compound, space group, case, method, remark, energy of the overall reaction per atom removed [eV]
SnF₄ in its bulk form, I4/mmm, etch reaction SnF4(s) + 2 HCOOH(g) → SnF2(HCOO)2(g) + 2 HF(g), HSE06-D3(BJ)//r2SCAN+rVV10, only r2SCAN+rVV10 has a lab check's verdict, 1.30
NiF₂ in its bulk form, P42/mnm, etch reaction NiF2(s) + NH3(g) → NiF2(NH3)(g), RPBE//r2SCAN+rVV10, only r2SCAN+rVV10 has a lab check's verdict, 0.68